Computed values

L12 GaFe3 (Pm-3m); r2SCAN; incompressibility: 173 GPa
tetragonal MgF2(110) grown on cubic InSb(110); r²SCAN+rVV10 with HSE06 band edges; valence band offset (film relative to the substrate): -6.32 eV; conduction band offset (film relative to the substrate): 3.23 eV
trigonal Ta2C(01-11)/tetragonal Bi2O2Te(103) stack; r²SCAN+rVV10 with HSE06 band edges (remark: this method failed a lab check: a barrier's change between two metals on one substrate); ΦBp: 0.676 eV
hexagonal BN(0001) on top of α-SrUO4(01-12); r²SCAN+rVV10; W_sep: 0.423 J/m2; minimum distance across the interface d_min: 1.53 Å; interface dipole potential step ΔV: 0.643 eV
monoclinic NbAs2(20-1) on top of orthorhombic Ba2ZnAs2(010); r²SCAN+rVV10; minimum distance across the interface d_min: 2.74 Å; interface dipole potential step ΔV: 2.57 eV
CrB-type TaB(010) on top of tetragonal AgYTe2(001); r²SCAN+rVV10; minimum distance across the interface d_min: 2.80 Å; interface dipole potential step ΔV: 0.531 eV
bcc Mo(110) on top of zircon-type ZrSiO4(110); r²SCAN+rVV10 (remark: this method failed a lab check: work of separation); W_sep: 1.72 J/m2
half-Heusler VFeSb(110) on top of cubic Ge(110), lattice match 2; r²SCAN+rVV10; W_sep: 2.58 J/m2; minimum distance across the interface d_min: 2.34 Å; interface dipole potential step ΔV: -0.267 eV